transition-state theory on optB88-vdW//r²SCAN+rVV10 predicts that the reaction O-[C3H9Si]* + MoOCl4 → O-MoOCl3* + [C3H9Si]Cl at a full inhibitor layer of (dimethylamino)trimethylsilane (bound by SiMe3(NMe2) + H* → SiC3H9* + C2H7N; 2.7 per nm²), less one molecule per cell, on amorphous Al2O3 with 7.2×10¹⁴ OH/cm² (1.11 nm² cell, gas at 10 Pa) (remark: not checked against measurements; one patch of a glass that a learned potential made; the slab has a lower form; with estimated vibrations) has a common logarithm of the net per-site reaction rate in s⁻¹ at 250 °C, competition from other reactions ignored of -1.0, a common logarithm of the net per-site reaction rate in s⁻¹ at 400 °C, competition from other reactions ignored of -1.0 and a common logarithm of the net per-site reaction rate in s⁻¹ at 550 °C, competition from other reactions ignored of -0.9.